With r²SCAN+rVV10, we obtain for monoclinic Ge2I6Sr (space group C2/m) a shortest distance from I to its first shell of neighbours of 2.961 Å and a longest distance from I to its first shell of neighbours of 3.276 Å.